Simulation summary

At the r²SCAN level, tetragonal Cs4BaSr3Bi4 (I-42m) (+1.6% (001) biaxial strain) shows a lowest zone-center optical phonon frequency (negative if imaginary) of 22.95 cm^-1.

At the r²SCAN level, rhombohedral CaPtCu2 (R3m) (at the lattice parameters of CaNiCu2) shows a lowest zone-center optical phonon frequency (negative if imaginary) of 86.00 cm^-1.

According to PBEsol, orthorhombic Al6PAs5 (C222) (-0.75% (001) biaxial strain) has a lowest zone-center optical phonon frequency (negative if imaginary) of 87.49 cm^-1, a mean phonon thermal conductivity κ_ph at a temperature of 300 K of 42.35 W m-1 K-1 and a mean phonon thermal conductivity κ_ph at 300 K, excluding phonon-isotope scattering of 42.35 W m-1 K-1.

According to HSE12s, orthorhombic HfCuGaAl (Pmmm) has a lowest zone-center optical phonon frequency (negative if imaginary) of 97.41 cm^-1.

According to PBEsol, tetragonal HfTa2WO10 (P4) (at the lattice parameters of HfV2WO10) has a lowest zone-center optical phonon frequency (negative if imaginary) of 23.25 cm^-1.

According to PBEsol, monoclinic VRh (P2/m) (+2% (001) biaxial strain) has a lowest zone-center optical phonon frequency (negative if imaginary) of 116.4 cm^-1.

According to PBEsol, tetragonal Hf2RhPt3 (P4mm) (at the lattice parameters of Hf2RhAu3) has a lowest zone-center optical phonon frequency (negative if imaginary) of 54.40 cm^-1.

According to rVV10, hexagonal ordered In0.25Al0.75Se (P63mc) has a lowest zone-center optical phonon frequency (negative if imaginary) of 12.40 cm^-1.

According to HSE06, ScAgCuIn (F-43m) (+2% biaxial strain in the (001) plane) has a lowest zone-center optical phonon frequency (negative if imaginary) of 101.2 cm^-1.

At the MACE-MPA-0 (machine-learned potential) level, rhombohedral CdHgSSe (R3m) shows a lowest zone-center optical phonon frequency (negative if imaginary) of 22.08 cm^-1.

According to MACE-MPA-0 (machine-learned potential), tetragonal TaNi6Sn (P4/mmm) has a lowest zone-center optical phonon frequency (negative if imaginary) of 107.6 cm^-1.

At the PBEsol level, C49 HfSi2 shows a lowest zone-center optical phonon frequency (negative if imaginary) of 115.4 cm^-1.

At the r²SCAN level, γ-CsPbI3 (uniaxial [100] strain of -2.4%, laterally clamped) shows a lowest zone-center optical phonon frequency (negative if imaginary) of 17.59 cm^-1.

According to rVV10, triclinic NBrCl (P-1) has a lowest zone-center optical phonon frequency (negative if imaginary) of 39.96 cm^-1.

At the rVV10 level, Ge2S3Te (Pmn21) (on the lattice of Sn2S3Te) shows a lowest zone-center optical phonon frequency (negative if imaginary) of -81.96 cm^-1.

At the PET-MAD-S 1.6 (machine-learned potential) level, orthorhombic WCo (Pmma) (under biaxial strain of +1.5% in the (001) plane, other dimensions fixed) shows a lowest zone-center optical phonon frequency (negative if imaginary) of 42.16 cm^-1.